Compound  Space group  System  Functional  EA [eV]
monoclinic TaAsO  P2_1/c  (010) surface plane, 5.6 Å film  r2SCAN  4.56